DFT results

Formula & Symmetry & Functional & Result \\
\hline
Al1 O4 Pt1 & #109 & DFT-r2SCAN & volume magnetization μ$_{0M}$ 0.20 T; spin polarization P at the Fermi energy -67 % \\
orthorhombic technetium hexafluoride & - & r2SCAN+rVV10 & volume magnetization μ$_{0M}$ 0.13 T \\
Co1 Cu3 La4 & #25 & DFT-r2SCAN & volume magnetization μ$_{0M}$ 0.021 T; spin polarization P at the Fermi energy -3 % \\
Mn1 O6 V2 Zr1 & #1 & r2SCAN+U & volume magnetization μ$_{0M}$ 0.11 T \\